compound  case  functional  remark  result
isolated slab with 8 metal-atom layers built from bulk ferroelectric Pca21 Hf0.5Zr0.5O2 in the (111) orientation  c-axis polarization, plane-by-plane Hf/Zr alternation, top and bottom each with 4 × (2 F in place of one O) per 45 Å² cell  one-shot HSE06 on r2SCAN+rVV10 orbitals and geometries  not checked against measurements; the k-mesh can miss a band edge  electron affinity from the bulk CBM at the negative polar surface 4.77 eV
isolated slab with 2 metal-atom layers built from bulk ferroelectric Pca21 ZrO2 in the (010) orientation  polar axis ∥ c, adsorbate-free  one-shot HSE06 on r2SCAN+rVV10 orbitals and geometries  not checked against measurements; it may have no barrier to the lower form; only metastable; the k-mesh can miss a band edge  mean electron affinity of the two faces 2.92 eV
free-standing SnO2 in the rutile structure (P42/mnm, (101) slab, thickness = 3 cation layers)  uncovered surfaces  HSE06 on r2SCAN+rVV10 geometries  not checked against measurements; the k-mesh can miss a band edge  χ (bulk CBM, two-surface average) 5.87 eV
isolated slab with 6 metal-atom layers built from bulk P42/nmc HfO2 in the (001) orientation  indexed with a = 3.6 Å, b = 3.6 Å, c = 5.2 Å, clean slab biaxially strained by +3%  r2SCAN+rVV10  not checked against measurements; it may have no barrier to the lower form; only metastable; the k-mesh can miss a band edge  χ (bulk CBM, two-surface average) 3.11 eV